We ran r2SCAN on CeIr3Si2 [P6/mmm, no. 191] and found that its electrons per atom (filled shells, Si 3p) is 2.7 and its band centre from the Fermi level (filled shells, Si 3p) is -4.83 eV.

When Mg2Ir3Ga2 [R-3m, no. 166] is calculated with r2SCAN, the reflectance (450 nm) is 55 %, the reflectance (550 nm) is 63 %, the reflectance (633 nm) is 65 % and the reflectance (650 nm) is 65 %.

We ran r2SCAN+rVV10 on C22H14O3 [P-1, no. 2] and found that its energy above hull is 217 meV/atom, its cohesive energy is 5.50 eV/atom and its density is 1.42 g/cm³.

When Mg2Ag2Ga3 [C2/m, no. 12] is calculated with r2SCAN, the plasma frequency is 6.56 eV, the rms Fermi velocity is 10.8 ×10⁵ m/s, the resistivity times mean free path is 13.0 ×10⁻¹⁶ Ω m², the lowest plasma frequency is 6.25 eV, the highest plasma frequency is 6.74 eV and the resistivity times mean free path along best axis is 12.3 ×10⁻¹⁶ Ω m².

When Hf8Pd3In [P4/mmm] is calculated with r2SCAN, the field gradient Vzz (In) is -5.85 ×10²¹ V/m², the field gradient's asymmetry (In) is 0.00, the quadrupole coupling size (In) is 109 MHz and the highest NQR line (In) is 18.2 MHz.

When La12Fe6In [Im-3, no. 204] is calculated with r2SCAN, the volume is 28.9 Å³ per atom.

We ran r2SCAN on Ce2Tc2Ge2C [C2/m, no. 12] and found that its mean Bader basin volume (Ce) is 20.7 Å³, its mean Bader basin volume (Tc) is 18.5 Å³, its mean Bader basin volume (Ge) is 21.0 Å³ and its mean Bader basin volume (C) is 12.7 Å³.

When Cs2KSmCl6 [Fm-3m, no. 225] is calculated with r2SCAN+rVV10 shifted to the HSE06 gap (remark: 4f levels left out), the refractive index at long wavelengths is 1.63, the electronic permittivity is 2.64, the refractive index at 589 nm is 1.65, the Abbe number is 44, the onset of direct absorption at 1 per μm is 6.70 eV and the calculated onset above band gap is 0.16 eV.

When C16H11N3 [P-1] is calculated with r2SCAN+rVV10, the mean Bader charge (C) is 0.13 e, the mean Bader charge (H) is 0.08 e and the mean Bader charge (N) is -0.98 e.

We ran r2SCAN on LaCrAsO [P4/nmm, no. 129] and found that its unscreened plasma energy of free electrons is 2.40 eV, its least unscreened plasma energy over polarisations is 0.34 eV, its lowest plasmon is 14.47 eV, its sunlight absorbed by an opaque piece is 67 %, its daylight through a 10 nm film is 62 % and its width of hyperbolic range is 0.30 eV.

When La5ZnSe4 [I4/mmm] is calculated with r2SCAN+rVV10, the shear modulus is 26.3 GPa, the Young's modulus is 69.8 GPa, the Poisson ratio is 0.33, the density is 6.27 g/cm³, the hydrostatic bulk modulus is 67.8 GPa and the universal anisotropy index is 7.0.

We ran r2SCAN on Ca3AuO [Pm-3m, no. 221] and found that its field gradient Vzz (Ca) is -4.28 ×10²¹ V/m², its field gradient's asymmetry (Ca) is 0.00, its quadrupole coupling size (Ca) is 4.22 MHz, its highest NQR line (Ca) is 0.904 MHz, its field gradient Vzz (Au) is 0.00 ×10²¹ V/m² and its field gradient Vzz (O) is 0.00 ×10²¹ V/m².

When C8H22I6N2Pb [P21/c] is calculated with r2SCAN+rVV10 shifted to the HSE06 gap, the onset of direct absorption at 1 per μm is 2.81 eV, the calculated onset above band gap is 0.01 eV, the onset of direct absorption at 10 per μm is 3.55 eV, the direct absorption at 589 nm is 0.00 per μm and the efficiency of an ideal solar cell 0.5 μm thick by direct absorption is 6.4 %.

When Ba4Al3Si5 [P-6m2] is calculated with r2SCAN, the unscreened plasma energy of free electrons is 3.49 eV, the least unscreened plasma energy over polarisations is 1.65 eV, the lowest plasmon is 11.33 eV, the sunlight absorbed by an opaque piece is 57 %, the daylight through a 10 nm film is 42 % and the width of hyperbolic range is 0.15 eV.

When ZrCu8In3 [P3m1, no. 156] is calculated with r2SCAN, the absorption of a small sphere in water (400 to 700 nm) is 16 μm²/μm³ and the absorption of a small sphere in water (700 to 1350 nm) is 2.6 μm²/μm³.

We ran r2SCAN on Mg2Pd3Sn3 [P63/mcm] and found that its volume is 19.6 Å³ per atom.

We ran r2SCAN on Ca3Zn3Si [C2/m] and found that its width of hyperbolic range is 0.00 eV and its mean interband ε2 from 800 to 2500 nm is 27.

When Pd7GaAs2Te2 [I4/mmm, no. 139] is calculated with r2SCAN, the states at the Fermi level per eV per atom of its element (Pd 4d) is 0.15, the states at the Fermi level per eV per atom of its element (Ga 4s) is 0.057, the states at the Fermi level per eV per atom of its element (Ga 4p) is 0.18, the states at the Fermi level per eV per atom of its element (As 4s) is 0.014, the states at the Fermi level per eV per atom of its element (As 4p) is 0.36 and the states at the Fermi level per eV per atom of its element (Te 5s) is 0.024.

When Sr12Zn6In [Im-3, no. 204] is calculated with r2SCAN, the formation energy is -0.17 eV per atom.

We ran r2SCAN+rVV10 on C12H8INO2 [Fdd2, no. 43] and found that its gap slope with pressure is -154 meV/GPa, its calculated gap slope with log volume is 1.99 eV, its calculated least direct gap slope with log volume is 1.45 eV and its hydrostatic bulk modulus is 12.9 GPa.

We ran r2SCAN+U on Hf2MoO6 [P-1, no. 2] and found that its electron density of states mass is 2.9 m_e, its effective density of conduction states at 300 K is 1.2e+20 per cm³, its distance to the next conduction band of its spin is 1.61 eV, its distance to the conduction bottom of the other spin is 0.76 eV, its hole mass is 2.1 m_e and its hole density of states mass is 2.3 m_e.

We ran r2SCAN on CaB2S3O13 [P2_1/m, no. 11] and found that its quadrupole coupling size (B) is 0.744 MHz and its highest NQR line (B) is 0.373 MHz.

We ran r2SCAN on NaLiIrCl6 [P-31c, no. 163] and found that its site moments (Ir) is 0.51 μB and its site moments (Cl) is 0.05 μB.

When Cs2Pd2NpS4 [C2/m, no. 12] is calculated with r2SCAN+rVV10, the net magnetic moment is 0.33 μB per atom.

When La2MgPt3Si4 [P-4m2, no. 115] is calculated with r2SCAN, the unscreened plasma energy of free electrons is 4.51 eV, the least unscreened plasma energy over polarisations is 2.74 eV, the lowest plasmon is 15.82 eV, the sunlight absorbed by an opaque piece is 47 %, the daylight through a 10 nm film is 32 % and the width of hyperbolic range is 0.00 eV.

When Sr3AuIn3 [C2/m, no. 12] is calculated with r2SCAN, the calculated band gap is 0.00 eV.

When NiInS2 [Cc, no. 9] is calculated with r2SCAN, the elastic constant (C44) is 36.7 GPa, the elastic constant (C55) is 29.9 GPa, the elastic constant (C66) is 5.2 GPa, the elastic constant (C15) is 4.3 GPa, the elastic constant (C25) is 2.7 GPa and the elastic constant (C35) is 0.6 GPa.

We ran r2SCAN on Sr2Ag4SbAs3 [P-4m2] and found that its wavelength (dip in reflectance) is 600 nm and its reflectance (dip in reflectance) is 31 %.

When Ba3Ir2Sn4 [C2/m, no. 12] is calculated with r2SCAN, the absorption of a small sphere in water (400 to 700 nm) is 17 μm²/μm³ and the absorption of a small sphere in water (700 to 1350 nm) is 6.8 μm²/μm³.

When AuGaTe [P2_1/c, no. 14] is calculated with HSE06, the calculated band gap is 0.55 eV.

When argyrodite Ag7PSe6 is calculated with r2SCAN, the electrons per atom (filled shells, Ag 4d) is 9.8, the band centre from the valence band top (filled shells, Ag 4d) is -3.44 eV, the electrons per atom (filled shells, P 3p) is 2.9, the electrons per atom (filled shells, Se 4p) is 4.7 and the band centre from the valence band top (filled shells, Se 4p) is -2.90 eV.

We ran r2SCAN+rVV10 on ordered Rb0.5K0.5FeSe2 [C2, no. 5] and found that its nearest neighbours (Fe–Se) is 2.35 Å, its nearest neighbours (K–Se) is 3.44 Å and its nearest neighbours (Rb–Se) is 3.46 Å.